First-principles data

According to DFT (PBEsol), the (001) surface of FeB-type TiSi (Pnma) (7.4 Å film) has a surface energy γ of 2.70 J/m2.

At the MACE-MPA-0 (machine-learned potential) level, Mo₆C₅ (#12) shows an average volume per atom of 11.4 A^3/atom.

At the DFT (PBEsol) level, a neutral vacancy on the Al sublattice (V_Al) in CoCu₂Al (#166) (36-atom cell, from the pure elements) shows an energy of formation of 0.35 eV.

According to PBE+D3(BJ), a neutral Nb-on-Mo antisite in MoNbS4 (P-6m2) (under -1.2% of biaxial strain in the (0001) plane, 24-atom cell) has an average displacement of first-nearest-neighbor atoms away from the defect site of 0.032 Å and a maximum atomic displacement in the host lattice of 0.032 Å.

At the r²SCAN+rVV10 level, a neutral C vacancy in Nb2VCN2 (I4/mmm) (30-atom cell, from the pure elements) (remark: doubtful: it includes the strain energy of another functional's geometry) shows an energy of formation of -0.03 eV.

According to PW91, CdZnSnO4 (Pmma) (remark: doubtful: it includes the strain energy of another functional's geometry) has a formation energy per atom of -1.43 eV per atom.

According to r²SCAN+SOC, GeScBiTe₄ (#119) has a theoretical Eg of 0.00 eV.

At the HSE06@PBE level, a (001) slab of pyrite-type CdS₂ (12.6 Å film) (remark: doubtful: the k-points may have missed a band edge, or a crossing of bands) shows an electron affinity χ of 3.31 eV.

At the PET-OMat-S (machine-learned potential) level, C substituting for B (site 2 of 2) in ScNbB4 (Pmmm) (1 in 16) shows a ΔE_sub of 1.31 eV.

According to PW91, a (11-20) slab of WC-type ZrS (6.9 Å film) has a vacuum work function of 3.03 eV.

At the DFT (PBEsol) level, a (11-20) slab of BaPbS₂ (#166) (8.7 Å film) shows a VBM depth below vacuum of 3.99 eV.

At the DFT (PBE) level, substitutional Al on the Si site (Al_Si) (site 1 of 2) in TaSiC₂ (#156) (1 in 8) shows an electronic DOS in a window of about ±0.4 eV centered on the Fermi energy of 0.217 states/eV per atom.

According to DFT (PBEsol), PbAs₂O₆ (#162) has a cell length a of 4.929 Å, a c-axis lattice parameter of 5.474 Å, a crystal density of 6.532 g/cm3, an average nearest-neighbor distance of 1.934 Å and an average nearest-neighbor distance around As (CN = 6) of 1.859 Å. Measurements on it find a = 4.87, c = 5.49 Å (PbSb2O6 type) and a density of 6.42 g/cm³ (288 K, specific gravity 15/15 C, crystalline salt).

According to DFT (PBE), a (10-10) slab of CoNiAs₂ (#164) (9.4 Å film) has an average nearest-neighbor distance of 2.349 Å, a film thickness measured between the outermost atomic centers of 8.071 Å and a shortest interatomic distance of 2.294 Å.

According to DFT-LDA, a neutral vacancy on the Ga sublattice (V_Ga) in GaAlN₂ (#156) (36-atom cell) has an average displacement of first-nearest-neighbor atoms away from the defect site of 0.165 Å and a maximum atomic displacement in the host lattice of 0.195 Å.

According to r2SCAN meta-GGA, CdBe4S3Se2 (R3m) has a cell length a of 3.643 Å, a c-axis lattice parameter of 45.81 Å, a crystal density of 3.808 g/cm3, an average nearest-neighbor distance of 2.186 Å and a shortest interatomic distance of 2.073 Å.

At the DFT (PBEsol) level, a (110) slab of AgInTe₂ (#122) (4.5 Å film) shows a VBM depth below vacuum of 5.42 eV.

According to DFT (PBE), a (100) slab of Sr₃Hg₂ (#127) (4.6 Å film) has an electronic DOS in a window of about ±0.2 eV centered on the Fermi energy of 0.760 states/eV per atom.

According to r2SCAN meta-GGA, a neutral Ti vacancy (next to 3 C and 3 N) in Ti2CN (P-1) (32-atom cell, from the pure elements) (remark: doubtful: it includes the strain energy of another functional's geometry) has an energy of formation of 5.56 eV.

At the r2SCAN meta-GGA level, a (101) slab of LaFeSi (#129) (10.5 Å film) (remark: doubtful) shows an electronic DOS in a window of about ±0.2 eV centered on the Fermi energy of 0.780 states/eV per atom.

At the PET-OMat-S (machine-learned potential) level, Ta₃Nb₃As₅P (#8) shows an average volume per atom of 17.5 A^3/atom.

According to DFT (PBE), a film, in (311) orientation, of Au (about 12 Å thick, with Co for the outermost Au) has a vacuum work function of 5.08 eV.

At the optB88-vdW level, a neutral vacancy on the Ga sublattice (V_Ga) (site 1 of 4) in Ga₄AlAs₂Sb₃ (#160) (30-atom cell) shows an electronic DOS in a window of about ±0.4 eV centered on the Fermi energy of 0.277 states/eV per atom.

According to r2SCAN meta-GGA, In₃Ga₅As₈ (#8) has an average nearest-neighbor distance around In (CN = 4) of 2.617 Å.

According to DFT (PBE), a (11-20) slab of SiGe (#166) (3.9 Å film, hydrogen-capped) has an electron affinity χ of 2.86 eV.

At the DFT (PBE) level, Ga₂Al₃ (#12) shows a cell length a of 9.374 Å, a b-axis lattice constant of 2.961 Å and a c-axis lattice parameter of 7.180 Å.

According to PET-OMat-S+D3(BJ) (machine-learned potential), CNH₆F (#160) has an average volume per atom of 8.2 A^3/atom.

At the DFT (PBE) level, a (100) slab of Ni₂CuSn (#40) (6.4 Å film) shows an electronic DOS in a window of about ±0.2 eV centered on the Fermi energy of 0.716 states/eV per atom.

At the MACE-MPA-0 (machine-learned potential) level, Hf₄Zr₄SiCN₆ (#10) shows a Debye temperature from elastic constants of 485.6 K.

At the r²SCAN+D3(BJ) level, a nanosheet of Bi₂OS₂ (#129) (1 layer) shows a VBM depth below vacuum of 5.08 eV.

According to DFT (PBEsol), BeZn2S2Se (Imm2) has a formation energy per atom of -0.84 eV per atom.

At the HSE06@PBE level, a (11-20) slab of B₂NP (#156) (7.2 Å film) shows a VBM depth below vacuum of 5.23 eV.